Within derived from HSE06, and from the study of doping limits (r2SCAN, against HSE06's band edges), orthorhombic La1 S3 Sb1 in Pna21 is found to have a span between the two doping limits of 0.95 eV.
orthorhombic Ca1 In1 Mg1 Se8 Y3 in Pmc21 was studied in derived from HSE06, and from the study of doping limits (r2SCAN+rVV10, against HSE06's band edges), where its span between the two doping limits equals 0.76 eV.
Within derived from HSE06, and from the study of doping limits (r2SCAN+rVV10, against HSE06's band edges), BeCdSn2As4 in I-42m is found to have a span between the two doping limits of 1.15 eV.
Within derived from HSE06, and from the study of doping limits (r2SCAN+rVV10, against HSE06's band edges), trigonal Cs1 Na1 O16 Sr12 Tl6 in P3m1 is found to have a span between the two doping limits of 0.76 eV.